The 10 non-hydroxyl O atoms (those within 4 Å of the defect) at interstitial H (charge -1; as a hydroxyl; nearest metals Ga at 2.5 Å, Zn at 2.6 Å, Ga at 2.7 Å, Zn at 2.7 Å and Zn at 2.7 Å) in a-GaZnO (Ga:Zn = 1:2) was studied in r2SCAN (remark: not checked against measurements; a learned potential made the glass; metals trap two of the electrons, and in HSE06 such forms are almost never as stable as charge +1; without the cell's charged background, about 0.2 eV higher per unit of positive charge), where its initial-state ⟨E<sub>B</sub>(defect) − E<sub>B</sub>(no defect)⟩ for the O 1s level of the same atoms equals -0.07 eV.
the anatase polymorph of TiO<sub>2</sub> with substitution of 1 Ti by Nd and 1 O by F in every 16 formula units (most favorable arrangement found, P1 symmetry, no external stress) was studied in DD-PBE0 on r2SCAN+rVV10 geometries (remark: not checked against measurements; 4f levels left out), where its calculated band gap E<sub>g</sub> equals 3.59 eV.
An ordered monolayer of the carboxylic acid C8H8O2 (R-COOH → RCOO* + ½ H2, R = benzyl) on unmodified silver (111) (surface density 4.63 molecules per nm², 2 in each cell) was studied in rev-vdW-DF2, where its average number of bonds formed with the substrate equals 3 per molecule and its avg. bond length, adsorbate O to substrate Ag equals 2.35 Å.
WC (space group P-6m2) (WC-type, uniaxial compression along [0001], other stress components relaxed) was studied in r2SCAN, where its separation of the tungsten–carbon neighbours most extended by the load at 10% applied compressive strain equals 2.141 Å, its separation of the tungsten–carbon neighbours most extended by the load at 12% applied compressive strain equals 2.133 Å, its separation of the tungsten–carbon neighbours most extended by the load at 14% applied compressive strain equals 2.126 Å, its separation of the tungsten–carbon neighbours most extended by the load at 16% applied compressive strain equals 2.122 Å, its separation of the tungsten–carbon neighbours most extended by the load at 18% applied compressive strain equals 2.127 Å and its separation of the tungsten–carbon neighbours most extended by the load at 19% applied compressive strain equals 2.136 Å.
An O atom (neighbours Zn at 2.01 Å (which has 4 O), In at 2.12 Å (5 O), In at 2.15 Å (5 O), In at 2.18 Å (5 O)) in amorphous phase of In-Ga-Zn-O with 3:1:1 cation stoichiometry (sample 6, generated by quenching, no defect introduced, smeared by 1 eV, energy axis anchored to the peak position measured for ZnO) was studied in r2SCAN with half a core hole (remark: not checked against measurements; a learned potential made the glass), where its oxygen K-edge photoabsorption cross section at peak 1 of 2 equals 1.35 Mb and its oxygen K-edge photoabsorption cross section at peak 2 of 2 equals 0.89 Mb.
Reacted NF3 (split into F2HN (with H from the slab, with no bond to the surface) and F (on Si)) on Si(110) surface with each outermost Si atom capped by one H atom (adsorbed at an areal density of 0.80/nm²) was studied in r2SCAN on r2SCAN+rVV10 geometries (remark: other products may be lower), where its change in vacuum level on adsorption (after minus before) equals 0.30 eV.
Within PBEsol, the band of the Hf-O stretch of OH bonded to Hf (mixed with the bend of OH bonded to Hf; the 2nd highest in wavenumber of 3 such; one mode per cell) at the reacting site before the step Hf-O-H* + AlMe3 → Hf-O-AlMe2* + CH4 (earlier: HfCl4 binds at O-H and loses Cl as HCl, then H2O replaces the grafted group's Cl with OH, releasing HCl (three times)) on α-cristobalite SiO<sub>2</sub>(101) surface with 4.9 single silanol groups per nm² (1.6 nm² supercell) (remark: not checked against measurements; less sure, as it couples to atoms that were held; rough, from few k-points) is found to have an integrated IR absorption intensity per cell, summed over both in-plane polarisations of 86 km/mol.
decomposition of adsorbed IrCl(CO)<sub>3</sub> to adsorbed IrCl(CO)<sub>2</sub> and adsorbed CO on Ir(111) with 21.3 preadsorbed B atoms per nm² (1.03 nm² surface supercell) was studied in optB88-vdW//rev-vdW-DF2 (remark: the same calculation in rev-vdW-DF2 missed its lab check on clean surfaces' barriers; the surface itself rearranges; an adsorbed state may be short-lived; the barrier may be too high, as the path starts above the reactants' lowest state; the search may have missed a lower arrangement of the layer), where its E<sub>a</sub> from the adsorbed reactant equals 0.88 eV.
The reaction Si-CH3 + H2S → Si-SH + CH4 of one molecule with one Si-CH3 bond in hydrogenated amorphous SiC with 42 atomic percent hydrogen (simulated as Si<sub>40</sub>C<sub>44</sub>H<sub>60</sub>) (low-product bond of 1.89 Å, the attacked Si in 4-fold C coordination, the leaving C linked to 3 H and 1 Si at 104°, 109° and 122° to the bond) was studied in r2SCAN+rVV10 (remark: this method missed its lab check on reaction energies; the glass is a bond-switching model), where its ΔG<sub>rxn</sub> (25 °C, gas-phase byproduct, each gas at 1 bar) equals -0.84 eV, its ΔG<sub>rxn</sub> (400 °C, gas-phase byproduct, each gas at 1 bar) equals -0.79 eV and its ΔG<sub>rxn</sub> (900 °C, gas-phase byproduct, each gas at 1 bar) equals -0.70 eV.
α-phase Ga<sub>2</sub>O<sub>3</sub> (R-3c) where Zr occupies 1.56% of the Ga sites, dopant density 6.5 × 10²⁰ cm⁻³ (host at its undoped r2SCAN lattice constants, with an ordered array of neutral impurities) was studied in r2SCAN (remark: not checked against measurements), where its Δ(E<sub>F</sub> − E<sub>CBM</sub>) on switching on spin-orbit coupling for the pristine host in the rigid-band approximation (RBA) at the same n-type carrier density equals 0.000 eV.
The band of the symmetric In-C stretch of CH3 bonded to In (one mode per cell) at the reacting site after the step InMe3 → InMe2* + Me* on Rh(111) (clean) (1.0 nm² supercell) was studied in r2SCAN+rVV10 (remark: the product may have lower forms), where its mean bond distance of the stretching bonds equals 2.199 Å and its Cartesian force constant of the bonded pair projected onto the bond axis equals 7.0 eV/Å².
A Se<sub>N</sub> center in wurtzite InN (using elemental reference phases for the atomic chemical potentials) was studied in r2SCAN with HSE06 band edges (remark: an unsure finite-size correction; not converged with the cell's size; not checked against measurements), where its defect formation energy at mid-gap equals -1.21 eV and its lowest-formation-energy charge state at midgap equals 1 e.
Mg in solid solution in ZrC (space group Fm-3m) (rich limits from the elemental reference phases or the onset of spontaneous vacancy formation, neglecting secondary compound phases) was studied in r2SCAN (remark: not checked against measurements), where its equilibrium activation energy for diffusion by the interstitial mechanism, relative to its most stable site (Zr-rich limit) equals 4.61 eV and its equilibrium activation energy for diffusion by the interstitial mechanism, relative to its most stable site (C-rich limit) equals 5.76 eV.
Within rev-vdW-DF2, the reaction TiCpCl3* + H* → TiCpCl2* + HCl* on Si-terminated TiSi(210) (axes b < c < a) (remark: this method missed its lab check; only an estimate, as no saddle converged) is found to have an energy barrier measured from the isolated adsorbed reactants of 1.63 eV.
Si-doped diamond (Fd-3m) with [Si] = 1.4×10²¹ cm⁻³ (0.781 at.% on C sites) (neutral dopants in a periodic supercell, undoped r2SCAN lattice parameters, without SOC) was studied in r2SCAN (remark: not checked against measurements), where its VBM shift upon doping, with host-core alignment equals 0.072 eV, its unfolded spectral weight of the valence band maximum equals 96 %, its VBM weight on Si equals 2.1 %, its ΔE<sub>C</sub> on doping (host-core aligned) equals -0.022 eV, its retained spectral weight at the conduction band minimum (CBM) equals 98 % and its Si contribution to the conduction band minimum equals 2.4 %.
Interstitial Ru in alpha-Al2O3 (space group R-3c) (charge +3, spin 1/2, about C1 symmetry, nucleus: Ru with 6 O at 1.93 to 2.07 Å and 1 Al at 2.26 Å, part of the defect and with the most spin) was studied in PBEsol on HSE06 geometries, where its local spin population from Voronoi analysis equals 0.732 electrons.
the intermediate in the aqueous cleavage of the Ge-O bond of Ge(OH)3-OGe(OH)3 (a cluster model of GeO2) by OH⁻ (4 further explicit waters, etchant at 1 mol/L, associative path; at this point: adduct) was studied in ωB97M-V/SMD//B3LYP-D4, where its Wiberg bond index (WBI) for the Ge-O bond to the departing group equals 0.53, its IAO partial charge of the central Ge equals 1.71 e and its leaving O atom charge (IAO) equals -0.94 e.
Ge(110), with one H on each top Ge atom, after replacing 8.8 H per nm² by Br (1.36 nm² cell) was studied in HSE06//r2SCAN+rVV10 (remark: a rebuilt layer, which a real surface needn't reach; r2SCAN+rVV10 missed its lab check on level shifts), where its vacuum level offset between the modified and unmodified surfaces (modified minus unmodified), referenced to the bulk-like region of the slab equals 1.50 eV.
An O atom (neighbours Ga at 1.85 Å (which has 4 O), Zn at 1.91 Å (4 O), Zn at 1.93 Å (4 O)) in amorphous Ga-Zn oxide (Ga:Zn = 1:5) (defect-free, quenched sample 2, 1 eV broadening, energy scale calibrated to ZnO's measured peak) was studied in r2SCAN with a full core hole (remark: such values missed their lab check; a learned potential made the glass), where its O K-edge absorption threshold (taken at a cross-section of 0.25 Mb) equals 532.28 eV, its O K-edge XAS centroid (528–548 eV) equals 538.86 eV, its O K-edge XAS peak position (1st of 3 peaks) equals 533.9 eV, its energy position of oxygen K-edge XANES peak 2 of 3 equals 537.1 eV and its energy position of peak 3 of 3 in the O K-edge absorption spectrum equals 545.0 eV.
the reaction Al(acac)Cl* → AlCl* + acac* on Al/Cu-terminated θ-CuAl2(101) (acac: acetylacetonate) was studied in rev-vdW-DF2 (remark: DFT didn't follow the whole path), where its d<sub>TS</sub>(Al-O), breaking bond equals 2.42 Å, its TS imaginary mode frequency with a frozen slab (absolute value) equals 95 cm^-1, its net Bader charge of the adsorbate at the transition state equals -0.77 e and its ΔE<sub>ZPE</sub>‡ for the forward reaction equals -0.04 eV.
H<sub>i</sub>-Ti<sub>Mg</sub> in B1 MgO (global-minimum configuration found for each charge state) was studied in r2SCAN (remark: the supercell may bias an open shell's anisotropy; not checked against measurements), where its minimum dE_f/dε over defect orientations for biaxial tensile strain in the (001) plane, charge state 0 equals -122 meV/%, its (dE_f/dε_∥)_max over orientations, (001) biaxial strain, tension positive, q = 0 equals -102 meV/%, its minimum ∂E<sub>form</sub>/∂ε over orientations, uniaxial tension along [110] with lateral relaxation, charge state 0 equals -70 meV/% and its maximum ∂E<sub>form</sub>/∂ε over orientations, uniaxial tension along [110] with lateral relaxation, charge state 0 equals -46 meV/%.
the vapor-phase ligand metathesis of RuOF<sub>4</sub> with AlH(CH<sub>3</sub>)<sub>2</sub> giving RuH(O)F<sub>3</sub> and Al(CH<sub>3</sub>)<sub>2</sub>F was studied in ωB97M-V//ωB97X-D3(BJ) (remark: not checked against measurements; a far lower saddle may exist), where its enthalpy of activation at 298 K (singlet pathway, from separated reactants) equals -35.6 kJ/mol.
Within r2SCAN+rVV10 with HSE06 band edges, an As<sub>Se</sub> center in B1 PbSe (remark: this method missed its lab check) is found to have a highest stable charge state of 0.00 e and a lowest stable charge state of -1 e.
An O atom (bonded to 1 Ga and 2 Zn; 3.12 Å from the defect) (the lower in coupling of 2 such) at interstitial H (charge -1; as H on metal; nearest metals Zn at 1.7 Å, Zn at 1.7 Å, Zn at 3.1 Å, Zn at 3.1 Å and Zn at 3.3 Å) in amorphous phase of In-Ga-Zn-O with 1:3:6 cation stoichiometry was studied in r2SCAN (remark: such values missed their lab check; a learned potential made the glass; usually not the lowest form at this charge), where its C_Q(¹⁷O) equals 3.76 MHz and its quadrupolar asymmetry parameter η<sub>Q</sub> equals 0.60.
Ca at the Σ5 (310)[001] symmetric tilt grain boundary in bcc Mo (one solute atom per 0.78 nm²) was studied in RPBE (remark: only its sign in r2SCAN was checked against measurements), where its solute-induced change in the work of separation per solute atom in the Rice-Wang model, lowest-energy site on either fracture surface (negative = embrittling) equals -3.30 eV.
Al(hfac)(CH3)2 adsorbed on Al/Cu-terminated η2-CuAl(001) (axes b < c < a) (hfac: hexafluoroacetylacetonate) was studied in detailed balance with unit sticking on r2SCAN+rVV10//rev-vdW-DF2 (remark: the same calculation in rev-vdW-DF2 missed its lab check on binding energies), where its log10(k<sub>des</sub>/s⁻¹) at 200 °C equals -11.9, its log10(k<sub>des</sub>/s⁻¹) at 300 °C equals -6.3 and its log10(k<sub>des</sub>/s⁻¹) at 400 °C equals -2.4.
Within rev-vdW-DF2//r2SCAN+rVV10, an initially uncovered monoclinic-phase WO<sub>3</sub> (001) facet following adsorption of 5.5 HF per square nanometre (surface unit cell of 1.08 nm²) is found to have a vacuum level offset between the modified and unmodified surfaces (modified minus unmodified), referenced to the bulk-like region of the slab of -0.01 eV.
Within harmonic transition-state theory on r2SCAN+rVV10//rev-vdW-DF2, the dissociation AlH(CH<sub>3</sub>)<sub>2</sub>* → Al(CH<sub>3</sub>)<sub>2</sub>* + H* on the mixed Al/Ni-terminated NiAl(110) surface precovered with 2.4 dmap per nm² (1.64 nm² cell, dmap: 1-dimethylamino-2-propoxide) (remark: the same calculation in rev-vdW-DF2 missed its lab check on clean surfaces' barriers; the layer rearranges into a higher form than its reference, and a lower one may exist; an adsorbed state may be short-lived; the layer has a lower arrangement that the search missed; only an estimate, as no saddle converged) is found to have a 200 °C forward rate constant, log10(k/s⁻¹) of 13.0, a 300 °C forward rate constant, log10(k/s⁻¹) of 13.0 and a 400 °C forward rate constant, log10(k/s⁻¹) of 12.9.
Within ωB97M-V/C-PCM//B3LYP-D4, aqueous etching of the Si–O linkage of the cluster Si(OH)<sub>3</sub>-OB(OH)<sub>2</sub>, modelling borosilicate glass, by HF<sub>2</sub>⁻ and NH<sub>4</sub>⁺ (associative mechanism, 3 additional explicit waters, preformed etchant complex at 1 mol/L) (remark: this method missed its lab check) is found to have a ΔG(separated reactants → reactant complex) at 25 °C of 8.5 kJ/mol, a Gibbs free energy of the first transition state (Si-F bond formation) relative to the separated reactants at 25 °C of 32.5 kJ/mol, a Gibbs free energy at 25 °C of adduct intermediate Int1 referenced to the infinitely separated reactants of 24.0 kJ/mol, a Gibbs free energy of TS2 (2 H transfers) relative to the separated reactants at 25 °C of 39.9 kJ/mol, a Gibbs energy ΔG of the 2nd intermediate (addition complex) relative to the infinitely separated reactants at 25 °C of 31.1 kJ/mol and a Gibbs free energy of TS3 (Si-O bond cleavage) relative to the separated reactants at 25 °C of 32.8 kJ/mol.
wz-GaN:Mg,W with 12.5% Mg and 4.17% W as percentages of all cation sites (no applied stress, one SQS realization with cell contents Ga<sub>40</sub>Mg<sub>6</sub>W<sub>2</sub>N<sub>48</sub>) was studied in HSE06 (remark: not checked against measurements), where its low-frequency dielectric constant for E ⊥ c, clamped cell equals 10.11 and its c-axis static dielectric constant, strain-clamped equals 11.86.
Within HSE06, interstitial Al in MgZnSe2 (space group P-4m2) (an ordered alloy) is found to have a shortest Al–Se separation, defect charge +3 of 2.38 Å, a shortest Al–Se separation, defect charge +1 of 2.55 Å, a shortest Al–Zn separation, defect charge 0 of 2.39 Å and a shortest Al–Se separation, defect charge -1 of 2.45 Å.
A Zn atom (bonded to 4 O; 3.91 Å from the defect) at an O vacancy with one H 2.6 Å away (charge -1; as H on metal; the missing O was bonded to 3 In and 1 Zn; the metals nearest to the vacant site are In at 1.8 Å, Zn at 2.3 Å, In at 2.3 Å, In at 2.6 Å and Zn at 2.8 Å) in amorphous In-Ga-Zn oxide (In:Ga:Zn = 2:1:3) was studied in HSE06 on r2SCAN geometries (remark: such values missed their lab check; a learned potential made the glass; it may ionize in a larger cell; metals trap two of the electrons, and in HSE06 such forms are almost never as stable as charge +1), where its ⁶⁷Zn NMR quadrupolar coupling parameter C_Q equals -16.5 MHz.